Simulation summary

According to optB88-vdW, monoclinic NbTiHfTe6 [Cm] has an E_f of -0.74 eV atom⁻¹.
At the r2SCAN+D3(BJ) level, a substitutional Bi impurity at the Se site (next to 3 Ta) in trigonal TaZrSe4 [P-3m1] (on 1 of 16 sublattice sites) shows an electronic density of states near the Fermi level (within about 0.4 eV) of 0.351 states/eV per atom.
According to HSE, cubic perovskite thallium manganese chloride has a calculated max. energy gap near EF of 5.027 eV, a calculated energy separation between the highest filled and lowest empty states of 5.027 eV and a max. atomic spin moment ms of 4.581 μ_B. When TlMnCl3 (phase not stated) is measured, the ordered moment is 4.7 μB (for Mn, 4.2 K, neutron diffraction).
According to r²SCAN, a rhombohedral NbRbCl6(11-20) slab [R-3m] (thickness t = 19.2 Å) has an ionization potential (IP) of 7.62 eV.
At the DFT-LDA level, tetragonal Al4Mn [I4/m] shows a magnetic moment per atom of 0.23 μB per atom.
According to MACE-MPA-0 (machine-learned potential), a substitutional Br impurity at the O site (6-fold site) in orthorhombic Cu2SrO3 [Pmmn] (on 1 of 24 sublattice sites) has an energy of substitution of 2.86 eV.
At the PBEsol+DMFT level, rhombohedral Cu3RuO6 [R-3] shows a highest long-lived on-site d-electron moment in the paramagnetic (PM) phase of 1.625 μ_B and a maximum short-time (τ = 0) d-shell moment of 2.250 μ_B.
According to GGA-PBEsol, triclinic NiPd3Co2 [P1] has a magnetic moment per atom of 0.89 μB per atom.